Relaxed structures from a DFT study of SiH2I adsorbed on Co/Si-terminated CoSi(100) precovered with 2.6 acac per nm²

They can include metastable forms and reference structures, such as a clean host or a free molecule. Learned potentials proposed many of the starting structures, and made any amorphous part.

A slab (C20Co64H30IO8Si65), relaxed in rev-vdW-DF2 with the first 64 atoms held:
188
Lattice="12.4992 0 0 0 12.4992 0 0 0 25" pbc="T T F"
Co 0 2.219 6
Co 6.25 2.219 6
Co 3.125 5.344 6
Co 9.374 5.344 6
Co 0 8.469 6
Co 6.25 8.469 6
Co 3.125 11.594 6
Co 9.374 11.594 6
Si 0.983 0 6.055
Si 7.232 0 6.055
Si 4.107 3.125 6.055
Si 10.357 3.125 6.055
Si 0.983 6.25 6.055
Si 7.232 6.25 6.055
Si 4.107 9.374 6.055
Si 10.357 9.374 6.055
Si 4.687 0.58 6.874
Si 10.937 0.58 6.874
Co 2.468 1.562 6.929
Co 8.718 1.562 6.929
Si 1.562 3.704 6.874
Si 7.812 3.704 6.874
Co 5.593 4.687 6.929
Co 11.842 4.687 6.929
Si 4.687 6.829 6.874
Si 10.937 6.829 6.874
Co 2.468 7.812 6.929
Co 8.718 7.812 6.929
Si 1.562 9.954 6.874
Si 7.812 9.954 6.874
Co 5.593 10.937 6.929
Co 11.842 10.937 6.929
Co 4.687 2.468 8.21
Co 10.937 2.468 8.21
Co 1.562 5.593 8.21
Co 7.812 5.593 8.21
Co 4.687 8.718 8.21
Co 10.937 8.718 8.21
Co 1.562 11.842 8.21
Co 7.812 11.842 8.21
Si 0.58 1.562 8.264
Si 6.829 1.562 8.264
Si 3.704 4.687 8.264
Si 9.954 4.687 8.264
Si 0.58 7.812 8.264
Si 6.829 7.812 8.264
Si 3.704 10.937 8.264
Si 9.954 10.937 8.264
Co 5.344 0 9.139
Co 11.594 0 9.139
Si 3.125 0.983 9.084
Si 9.374 0.983 9.084
Co 2.219 3.125 9.139
Co 8.469 3.125 9.139
Si 0 4.107 9.084
Si 6.25 4.107 9.084
Co 5.344 6.25 9.139
Co 11.594 6.25 9.139
Si 3.125 7.232 9.084
Si 9.374 7.232 9.084
Co 2.219 9.374 9.139
Co 8.469 9.374 9.139
Si 0 10.357 9.084
Si 6.25 10.357 9.084
Co 0.022 2.228 10.426
Co 6.257 2.242 10.419
Co 3.133 5.334 10.428
Co 9.383 5.34 10.409
Co 0.02 8.471 10.408
Co 6.269 8.473 10.407
Co 3.117 11.607 10.432
Co 9.409 11.609 10.415
Si 7.247 0.007 10.466
Si 4.102 3.129 10.512
Si 10.359 3.126 10.487
Si 0.983 6.223 10.5
Si 7.227 6.246 10.487
Si 4.111 9.37 10.477
Si 10.358 9.369 10.457
Si 0.978 12.482 10.545
Si 4.699 0.575 11.316
Si 10.972 0.551 11.31
Si 1.581 3.678 11.348
Si 7.828 3.695 11.304
Si 4.683 6.806 11.309
Si 10.934 6.777 11.294
Co 2.482 7.772 11.297
Co 8.71 7.785 11.328
Si 1.581 9.937 11.291
Si 7.843 9.926 11.301
Co 5.6 10.937 11.289
Co 11.864 10.89 11.344
Co 2.478 1.506 11.418
Co 8.732 1.539 11.37
Co 5.591 4.68 11.387
Co 11.857 4.652 11.355
Co 10.925 8.659 12.509
Co 7.879 11.83 12.533
Co 4.728 2.486 12.611
Co 10.947 2.455 12.565
Co 1.6 5.597 12.629
Co 7.844 5.588 12.575
Co 4.725 8.708 12.565
Si 6.833 1.568 12.749
Si 0.554 1.591 12.781
Si 9.952 4.681 12.839
Si 0.608 7.759 12.776
Si 6.85 7.755 12.808
Si 3.775 10.912 12.799
Si 9.972 10.883 12.807
Co 1.587 11.729 12.768
Si 3.704 4.658 12.872
Co 11.625 6.159 13.416
Co 2.229 9.282 13.364
Si 6.323 10.287 13.384
Si 9.557 0.792 13.54
Co 2.181 3.042 13.495
Co 8.482 3.036 13.486
Co 5.306 6.211 13.507
Co 8.449 9.278 13.474
Si 0.003 10.059 13.473
Co 5.437 12.41 13.451
Co 11.683 12.379 13.456
Si 3.296 0.914 13.598
Si 0.043 4.037 13.645
Si 6.423 4.064 13.628
Si 3.191 7.185 13.579
Si 9.472 7.156 13.589
H 8.66 3.486 14.937
C 1.733 11.902 14.884
O 2.67 0.433 15.111
O 12.047 10.114 15.144
O 11.797 3.814 15.237
C 0.358 12.364 15.221
Si 8.346 1.723 15.273
O 6.259 4.34 15.324
C 5.211 5.275 15.32
O 11.847 6.649 15.263
H 1.904 9.667 15.255
O 1.952 2.936 15.421
O 8.374 9.252 15.448
C 11.778 11.469 15.385
C 5.552 6.682 15.494
O 3.317 7.52 15.467
C 9.56 7.199 15.611
C 2.266 10.665 15.619
H 3.36 10.701 15.586
H 0.282 0.856 15.677
H 3.901 3.675 15.711
H 6.576 6.915 15.798
I 6.137 0.422 15.909
H 9.161 6.218 15.948
C 4.536 7.592 15.908
H 3.12 5.25 15.998
C 11.013 7.202 16.005
C 4.058 4.691 16.074
H 9.723 11.289 16.064
C 8.751 8.315 16.185
H 5.38 9.506 16.269
C 10.692 11.691 16.396
C 11.879 3.646 16.535
H 10.578 0.262 16.612
C 1.696 2.742 16.634
H 9.771 4.07 16.646
H 8.807 1.922 16.687
H 1.946 10.676 16.682
C 4.85 8.715 16.838
H 3.677 1.964 17.048
H 4.363 4.628 17.136
C 0.453 3.123 17.22
H 0.134 7.786 17.247
C 10.653 4.078 17.298
C 11.538 7.85 17.251
H 11.241 8.909 17.273
H 3.932 9.147 17.251
H 10.973 11.185 17.339
C 2.706 2.075 17.539
C 8.32 8.321 17.624
H 5.517 8.393 17.648
H 10.796 5.102 17.678
H 2.34 1.067 17.797
H 7.7 7.43 17.824
H 7.748 9.23 17.845
H 10.472 3.428 18.165
H 11.142 7.363 18.157
H 0.339 2.99 18.296
H 9.179 8.255 18.305
H 2.816 2.639 18.478

A slab (C20Co64H30IO8Si65), relaxed in rev-vdW-DF2 with the first 64 atoms held:
188
Lattice="12.4992 0 0 0 12.4992 0 0 0 25" pbc="T T F"
Co 0 2.219 6
Co 6.25 2.219 6
Co 3.125 5.344 6
Co 9.374 5.344 6
Co 0 8.469 6
Co 6.25 8.469 6
Co 3.125 11.594 6
Co 9.374 11.594 6
Si 0.983 0 6.055
Si 7.232 0 6.055
Si 4.107 3.125 6.055
Si 10.357 3.125 6.055
Si 0.983 6.25 6.055
Si 7.232 6.25 6.055
Si 4.107 9.374 6.055
Si 10.357 9.374 6.055
Si 4.687 0.58 6.874
Si 10.937 0.58 6.874
Co 2.468 1.562 6.929
Co 8.718 1.562 6.929
Si 1.562 3.704 6.874
Si 7.812 3.704 6.874
Co 5.593 4.687 6.929
Co 11.842 4.687 6.929
Si 4.687 6.829 6.874
Si 10.937 6.829 6.874
Co 2.468 7.812 6.929
Co 8.718 7.812 6.929
Si 1.562 9.954 6.874
Si 7.812 9.954 6.874
Co 5.593 10.937 6.929
Co 11.842 10.937 6.929
Co 4.687 2.468 8.21
Co 10.937 2.468 8.21
Co 1.562 5.593 8.21
Co 7.812 5.593 8.21
Co 4.687 8.718 8.21
Co 10.937 8.718 8.21
Co 1.562 11.842 8.21
Co 7.812 11.842 8.21
Si 0.58 1.562 8.264
Si 6.829 1.562 8.264
Si 3.704 4.687 8.264
Si 9.954 4.687 8.264
Si 0.58 7.812 8.264
Si 6.829 7.812 8.264
Si 3.704 10.937 8.264
Si 9.954 10.937 8.264
Co 5.344 0 9.139
Co 11.594 0 9.139
Si 3.125 0.983 9.084
Si 9.374 0.983 9.084
Co 2.219 3.125 9.139
Co 8.469 3.125 9.139
Si 0 4.107 9.084
Si 6.25 4.107 9.084
Co 5.344 6.25 9.139
Co 11.594 6.25 9.139
Si 3.125 7.232 9.084
Si 9.374 7.232 9.084
Co 2.219 9.374 9.139
Co 8.469 9.374 9.139
Si 0 10.357 9.084
Si 6.25 10.357 9.084
Co 0.002 2.235 10.425
Co 6.281 2.219 10.414
Co 3.137 5.352 10.41
Co 9.403 5.356 10.426
Co 0.018 8.47 10.42
Co 6.261 8.467 10.412
Co 3.12 11.579 10.435
Co 9.389 11.599 10.414
Si 4.112 3.126 10.474
Si 10.357 3.126 10.51
Si 0.98 6.246 10.497
Si 7.243 6.252 10.48
Si 4.104 9.36 10.498
Si 10.353 9.374 10.491
Si 0.975 12.483 10.5
Si 7.246 12.495 10.485
Si 4.715 0.57 11.258
Si 10.926 0.553 11.323
Co 2.494 1.52 11.305
Co 8.734 1.537 11.342
Si 1.599 3.683 11.309
Si 7.851 3.679 11.324
Co 5.59 4.668 11.268
Si 4.679 6.813 11.292
Si 10.966 6.792 11.323
Si 1.577 9.934 11.338
Si 7.824 9.945 11.311
Co 5.612 10.899 11.289
Co 11.853 10.917 11.339
Co 11.845 4.653 11.409
Co 2.476 7.79 11.361
Co 8.718 7.803 11.376
Co 10.938 2.439 12.619
Co 4.774 2.502 12.576
Co 1.599 5.567 12.574
Co 7.867 5.594 12.56
Co 4.717 8.71 12.615
Co 10.932 8.687 12.576
Co 7.852 11.839 12.579
Si 0.554 1.633 12.708
Co 1.656 11.869 12.697
Si 6.881 1.52 12.807
Si 0.596 7.743 12.83
Si 6.837 7.814 12.775
Si 3.761 10.88 12.796
Si 9.965 4.637 12.879
Si 3.713 4.669 12.881
Si 9.955 10.913 12.893
Co 5.351 12.459 13.333
Si 3.3 0.891 13.404
Co 2.271 2.966 13.418
Si 6.312 4.096 13.377
Co 5.372 6.194 13.363
Si 0 10.155 13.424
Co 8.448 3.008 13.512
Co 11.596 6.175 13.543
Co 2.201 9.29 13.505
Co 8.376 9.324 13.529
Si 6.288 10.325 13.534
Co 11.677 12.411 13.475
Si 0.194 4.029 13.636
Si 3.23 7.133 13.608
Si 9.513 7.13 13.58
Si 9.488 0.872 13.693
Si 0.927 12.145 14.803
H 11.792 0.192 15.005
O 9.01 7.26 15.226
C 7.989 8.214 15.191
O 12.452 4.157 15.324
H 6.505 6.638 15.324
O 2.811 6.672 15.258
O 9.118 0.612 15.399
O 7.66 3.085 15.355
H 0.7 6.598 15.403
O 2.664 9.604 15.38
O 6.19 10.527 15.373
C 11.568 5.24 15.486
C 12.112 6.546 15.529
C 8.367 9.588 15.585
H 9.991 3.843 15.658
C 6.747 7.602 15.817
H 5.862 8.244 15.796
I 2.128 1.949 15.895
O 11.944 8.87 16.01
C 7.32 10.447 16.019
H 9.348 9.712 16.055
H 1.079 11.425 16.095
C 10.336 4.745 16.177
H 9.521 5.471 16.223
C 11.64 7.717 16.324
C 3.184 6.865 16.507
C 3.159 9.382 16.512
C 9.455 1.067 16.591
C 7.77 2.905 16.603
H 4.064 4.941 16.747
H 3.906 11.383 16.723
H 6.998 7.368 16.87
H 10.693 11.835 16.97
H 11.533 0.899 17.052
H 6.74 4.711 17.141
C 3.393 8.092 17.09
H 7.076 12.283 17.092
C 8.742 2.065 17.219
H 10.628 4.436 17.198
H 2.374 5.036 17.236
C 10.588 0.38 17.296
H 5.791 3.224 17.334
C 3.332 5.582 17.264
C 7.386 11.243 17.275
C 3.481 10.593 17.358
C 6.794 3.662 17.469
H 9.883 7.2 17.462
C 10.93 7.479 17.644
H 8.385 11.216 17.724
H 2.551 10.986 17.801
H 6.667 10.81 17.992
H 3.736 8.083 18.125
H 11.401 6.655 18.201
H 10.964 8.403 18.234
H 4.176 10.354 18.174
H 8.932 2.223 18.282
H 3.639 5.74 18.306
H 10.463 0.429 18.387
H 7.054 3.615 18.534

A slab (C20Co64H30IO8Si65), relaxed in rev-vdW-DF2 with the first 64 atoms held:
188
Lattice="12.4992 0 0 0 12.4992 0 0 0 25" pbc="T T F"
Co 0 2.219 6
Co 6.25 2.219 6
Co 3.125 5.344 6
Co 9.374 5.344 6
Co 0 8.469 6
Co 6.25 8.469 6
Co 3.125 11.594 6
Co 9.374 11.594 6
Si 0.983 0 6.055
Si 7.232 0 6.055
Si 4.107 3.125 6.055
Si 10.357 3.125 6.055
Si 0.983 6.25 6.055
Si 7.232 6.25 6.055
Si 4.107 9.374 6.055
Si 10.357 9.374 6.055
Si 4.687 0.58 6.874
Si 10.937 0.58 6.874
Co 2.468 1.562 6.929
Co 8.718 1.562 6.929
Si 1.562 3.704 6.874
Si 7.812 3.704 6.874
Co 5.593 4.687 6.929
Co 11.842 4.687 6.929
Si 4.687 6.829 6.874
Si 10.937 6.829 6.874
Co 2.468 7.812 6.929
Co 8.718 7.812 6.929
Si 1.562 9.954 6.874
Si 7.812 9.954 6.874
Co 5.593 10.937 6.929
Co 11.842 10.937 6.929
Co 4.687 2.468 8.21
Co 10.937 2.468 8.21
Co 1.562 5.593 8.21
Co 7.812 5.593 8.21
Co 4.687 8.718 8.21
Co 10.937 8.718 8.21
Co 1.562 11.842 8.21
Co 7.812 11.842 8.21
Si 0.58 1.562 8.264
Si 6.829 1.562 8.264
Si 3.704 4.687 8.264
Si 9.954 4.687 8.264
Si 0.58 7.812 8.264
Si 6.829 7.812 8.264
Si 3.704 10.937 8.264
Si 9.954 10.937 8.264
Co 5.344 0 9.139
Co 11.594 0 9.139
Si 3.125 0.983 9.084
Si 9.374 0.983 9.084
Co 2.219 3.125 9.139
Co 8.469 3.125 9.139
Si 0 4.107 9.084
Si 6.25 4.107 9.084
Co 5.344 6.25 9.139
Co 11.594 6.25 9.139
Si 3.125 7.232 9.084
Si 9.374 7.232 9.084
Co 2.219 9.374 9.139
Co 8.469 9.374 9.139
Si 0 10.357 9.084
Si 6.25 10.357 9.084
Co 0.016 2.225 10.431
Co 6.261 2.239 10.415
Co 3.136 5.334 10.424
Co 9.382 5.336 10.414
Co 0.022 8.473 10.409
Co 6.272 8.475 10.409
Co 3.115 11.607 10.434
Co 9.415 11.613 10.418
Si 7.251 0.013 10.466
Si 4.102 3.127 10.495
Si 10.354 3.124 10.5
Si 0.982 6.228 10.485
Si 7.23 6.244 10.488
Si 4.11 9.368 10.478
Si 10.361 9.37 10.457
Si 0.976 12.484 10.553
Si 4.702 0.564 11.311
Si 10.973 0.561 11.318
Si 1.583 3.674 11.337
Si 7.819 3.701 11.318
Si 4.682 6.811 11.306
Si 10.939 6.771 11.294
Co 2.48 7.771 11.292
Co 8.714 7.78 11.33
Si 1.585 9.934 11.294
Si 7.855 9.93 11.296
Co 5.601 10.933 11.284
Co 2.472 1.512 11.437
Co 8.722 1.555 11.388
Co 11.858 4.645 11.362
Co 5.588 4.692 11.355
Co 11.864 10.892 11.351
Co 10.927 8.656 12.508
Co 7.882 11.834 12.531
Co 4.712 2.473 12.583
Co 10.941 2.464 12.591
Co 1.601 5.598 12.592
Co 7.835 5.591 12.591
Co 4.712 8.688 12.563
Si 0.56 1.608 12.807
Si 6.823 1.559 12.758
Si 3.718 4.694 12.831
Si 0.606 7.757 12.774
Si 6.857 7.779 12.781
Si 3.769 10.9 12.807
Si 9.976 10.888 12.808
Co 1.581 11.718 12.774
Si 9.942 4.665 12.863
Co 11.634 6.147 13.412
Co 2.236 9.263 13.373
Si 6.337 10.286 13.36
Co 5.429 12.391 13.45
Co 2.235 3.078 13.499
Co 8.393 3.085 13.549
Co 5.379 6.241 13.527
Co 8.462 9.281 13.479
Si 0.011 10.053 13.475
Co 11.679 12.387 13.459
Si 9.553 0.803 13.551
Si 3.298 0.906 13.596
Si 0.11 4.039 13.633
Si 6.278 4.037 13.571
Si 3.132 7.134 13.636
Si 9.479 7.139 13.573
C 1.698 11.915 14.883
H 8.56 3.529 15.007
O 2.604 0.48 15.097
O 12.047 10.102 15.14
H 1.979 9.678 15.248
C 0.32 12.361 15.234
Si 8.321 1.696 15.283
O 11.95 3.849 15.254
O 11.852 6.651 15.26
O 5.756 3.652 15.423
O 3.312 6.891 15.371
C 4.701 7.084 15.392
H 4.538 9.228 15.418
C 11.754 11.451 15.387
O 2.457 3.133 15.471
C 5.601 5.989 15.477
O 8.388 9.203 15.458
C 9.548 7.138 15.595
C 2.25 10.697 15.647
H 0.244 0.845 15.71
H 6.65 6.266 15.681
H 3.34 10.797 15.692
H 6.157 8.635 15.844
I 6.197 0.236 15.909
H 9.189 6.136 15.918
C 5.085 8.431 15.932
C 5.346 4.672 16.044
C 10.999 7.184 15.995
H 9.696 11.237 16.047
C 8.714 8.227 16.174
C 10.656 11.652 16.389
C 12.108 3.579 16.521
H 10.523 0.22 16.609
C 2.016 2.761 16.592
H 8.759 1.892 16.707
H 1.856 10.669 16.682
H 9.984 3.791 16.759
H 4.799 8.458 17.002
H 3.899 1.806 17.062
C 0.723 3.04 17.128
C 11.479 7.845 17.25
H 3.657 4.794 17.288
H 0.077 7.852 17.254
H 11.11 8.88 17.29
H 10.937 11.145 17.332
C 10.898 3.911 17.355
C 4.735 4.573 17.392
C 2.911 1.952 17.507
H 2.453 0.96 17.646
H 7.414 7.372 17.634
C 8.185 8.162 17.579
H 10.96 4.964 17.675
H 4.874 3.583 17.834
H 7.727 9.118 17.86
H 5.152 5.356 18.044
H 11.108 7.317 18.144
H 0.596 2.785 18.182
H 10.838 3.288 18.257
H 8.966 7.886 18.3
H 2.992 2.418 18.502

A slab (C20Co64H30IO8Si65), relaxed in rev-vdW-DF2 with the first 64 atoms held:
188
Lattice="12.4992 0 0 0 12.4992 0 0 0 25" pbc="T T F"
Co 0 2.219 6
Co 6.25 2.219 6
Co 3.125 5.344 6
Co 9.374 5.344 6
Co 0 8.469 6
Co 6.25 8.469 6
Co 3.125 11.594 6
Co 9.374 11.594 6
Si 0.983 0 6.055
Si 7.232 0 6.055
Si 4.107 3.125 6.055
Si 10.357 3.125 6.055
Si 0.983 6.25 6.055
Si 7.232 6.25 6.055
Si 4.107 9.374 6.055
Si 10.357 9.374 6.055
Si 4.687 0.58 6.874
Si 10.937 0.58 6.874
Co 2.468 1.562 6.929
Co 8.718 1.562 6.929
Si 1.562 3.704 6.874
Si 7.812 3.704 6.874
Co 5.593 4.687 6.929
Co 11.842 4.687 6.929
Si 4.687 6.829 6.874
Si 10.937 6.829 6.874
Co 2.468 7.812 6.929
Co 8.718 7.812 6.929
Si 1.562 9.954 6.874
Si 7.812 9.954 6.874
Co 5.593 10.937 6.929
Co 11.842 10.937 6.929
Co 4.687 2.468 8.21
Co 10.937 2.468 8.21
Co 1.562 5.593 8.21
Co 7.812 5.593 8.21
Co 4.687 8.718 8.21
Co 10.937 8.718 8.21
Co 1.562 11.842 8.21
Co 7.812 11.842 8.21
Si 0.58 1.562 8.264
Si 6.829 1.562 8.264
Si 3.704 4.687 8.264
Si 9.954 4.687 8.264
Si 0.58 7.812 8.264
Si 6.829 7.812 8.264
Si 3.704 10.937 8.264
Si 9.954 10.937 8.264
Co 5.344 0 9.139
Co 11.594 0 9.139
Si 3.125 0.983 9.084
Si 9.374 0.983 9.084
Co 2.219 3.125 9.139
Co 8.469 3.125 9.139
Si 0 4.107 9.084
Si 6.25 4.107 9.084
Co 5.344 6.25 9.139
Co 11.594 6.25 9.139
Si 3.125 7.232 9.084
Si 9.374 7.232 9.084
Co 2.219 9.374 9.139
Co 8.469 9.374 9.139
Si 0 10.357 9.084
Si 6.25 10.357 9.084
Co 0.005 2.223 10.424
Co 6.274 2.223 10.42
Co 3.133 5.342 10.415
Co 9.387 5.331 10.429
Co 0.018 8.47 10.409
Co 6.262 8.489 10.428
Co 3.137 11.583 10.425
Co 9.395 11.614 10.415
Si 7.234 0.006 10.505
Si 4.103 3.117 10.483
Si 10.361 3.111 10.505
Si 0.987 6.226 10.492
Si 7.234 6.243 10.488
Si 4.105 9.371 10.497
Si 10.369 9.391 10.473
Si 0.978 12.488 10.494
Si 4.695 0.545 11.307
Si 10.942 0.554 11.349
Co 2.47 1.514 11.3
Si 1.565 3.688 11.291
Si 7.838 3.694 11.31
Co 5.59 4.68 11.309
Co 11.867 4.665 11.346
Si 4.703 6.8 11.308
Si 10.958 6.817 11.305
Co 2.491 7.738 11.34
Co 8.725 7.79 11.28
Si 1.562 9.932 11.306
Si 7.847 9.961 11.283
Co 11.851 10.939 11.325
Co 8.718 1.548 11.364
Co 5.612 10.911 11.399
Co 4.697 2.423 12.567
Co 10.944 2.434 12.615
Co 1.611 5.574 12.619
Co 4.704 8.684 12.578
Co 11.006 8.774 12.569
Co 7.863 11.83 12.606
Co 1.604 11.855 12.611
Co 7.917 5.625 12.655
Si 0.57 7.758 12.729
Si 0.588 1.554 12.816
Si 10.014 4.611 12.807
Si 6.825 7.908 12.756
Si 3.702 10.908 12.8
Si 6.858 1.474 12.866
Si 3.738 4.667 12.887
Si 10.003 10.958 12.866
Co 2.232 3.06 13.336
Si 6.273 3.938 13.338
Co 2.239 9.279 13.343
Si 9.475 7.237 13.382
Co 8.52 9.325 13.379
Co 8.415 3.084 13.493
Co 5.444 6.144 13.523
Co 11.569 6.169 13.462
Co 5.286 12.419 13.519
Co 11.665 12.378 13.519
Si 3.157 0.921 13.561
Si 0.092 4.009 13.609
Si 3.259 7.116 13.582
Si 0.117 10.262 13.582
Si 6.437 10.278 13.608
Si 9.412 0.905 13.666
Si 7.283 6.168 14.77
H 5.503 6.237 15.073
O 2.451 7.408 15.159
O 0.579 9.408 15.193
C 5.004 11.34 15.248
O 12.265 3.888 15.34
O 11.081 6.469 15.348
O 6.004 10.343 15.271
O 11.792 0.387 15.388
O 3.227 1.183 15.393
H 3.485 9.843 15.374
C 5.409 0.2 15.58
O 9.665 10.623 15.6
C 9.433 0.526 15.709
C 4.47 1.214 15.847
H 2.433 3.883 15.819
H 7.632 7.159 15.841
H 6.427 0.372 15.933
C 3.763 10.775 15.889
H 2.906 11.457 15.883
H 4.785 3.31 15.966
C 10.841 0.789 16.096
I 8.311 4.025 16.059
C 9.128 11.604 16.123
H 8.763 1.211 16.247
C 0.469 4.433 16.329
C 2.612 7.691 16.426
C 11.481 6.41 16.543
C 0.836 9.47 16.467
C 4.843 2.424 16.628
C 1.737 3.735 16.673
H 1.596 2.647 16.752
H 4.702 7.612 16.833
H 3.901 6.033 16.877
H 4.022 10.518 16.933
H 0.552 11.528 16.93
H 5.856 2.357 17.039
C 0.037 5.554 16.992
H 10.449 8.231 17.028
H 7.402 10.7 17.005
C 3.778 7.093 17.145
C 1.752 8.589 17.068
H 11.595 10.539 17.077
H 10.852 2.602 17.201
C 0.18 10.548 17.269
C 8.203 11.394 17.303
C 11.134 1.545 17.354
H 4.119 2.581 17.442
C 10.772 7.305 17.526
H 12.203 1.497 17.593
H 2.204 4.136 17.583
H 7.77 12.323 17.697
H 0.537 5.819 17.925
H 9.866 6.781 17.88
H 1.914 8.725 18.138
H 8.787 10.907 18.102
H 10.533 1.166 18.195
H 3.674 7.196 18.233
H 0.377 10.433 18.343
H 11.396 7.529 18.402
